DFT results

| formula | symmetry | method | result |
|---|---|---|---|
| C24H22CuN4O10S2 | #2 | r²SCAN+rVV10 | mean atomic volume 9.5 Å³ per atom |
| BiPdSbO6 | #163 | r²SCAN | Bi 6s PDOS per atom integrated over occupied states 1.8; Bi 6s-band center vs. VBM (occupied states) -8.30 eV; Bi 6p PDOS per atom integrated over occupied states 1.2; Bi 6p-band center vs. VBM (occupied states) -4.21 eV; Pd 4d PDOS per atom integrated over occupied states 7.9; Pd 4d-band center vs. VBM (occupied states) -3.84 eV |
| Y8CoCu2 | #12 | r²SCAN | mean atomic volume 25.9 Å³ per atom |
| KBeAs | #62 | r²SCAN | b-axis hole mass m_h,b 0.15 m₀; m_h* along a 18 m₀; c-axis hole effective mass 34 m₀ |
| LiCdNbO4 | #63 | r²SCAN with spin–orbit coupling | electronic band gap at the r2SCAN+SOC level 4.04 eV |
| C11H15Cl6NO3 | P21 | r²SCAN+rVV10 | CBM effective mass 2.80 m₀ |
| Tl3Cr2Cl9 | #194 | r²SCAN+U+rVV10 | spacing between the uppermost valence band and the next one of like spin 0.00 eV |
| YCoAl | #62 | r²SCAN | enthalpy of formation -0.38 eV per atom |